Computed values

With rev-vdW-DF2, we obtain for Ru(Me-amd)2(CO)2 adsorbed on Ru(0001) precovered with 5.0 H per nm² (1.59 nm² cell, Me-amd: N,N'-dimethylacetamidinate) (remark: the search may have missed a lower arrangement of the layer) a work function change upon adsorption, ΔΦ of -1.19 eV.
Calculations on the etch step (*O)Si(CH3)3 + HF(g) + NH3(g) → *OH + NH3(g) + SiF(CH3)3(g) (HF breaking the last Si-O back bond, with NH3 as the proton's relay) on SiO2(101) (α-cristobalite) with a trimethylsilyl (TMS) coverage of 2.4 nm⁻², bound through O, and an OH coverage of 2.4 nm⁻² (cell area 1.63 nm²) with HSE06-D3(BJ)//r²SCAN+rVV10 (remark: not checked against measurements; a proton is already shared or passed in the adsorbed state) yield a co-adsorption energy of both molecules before reaction (negative if bound) of -1.42 eV.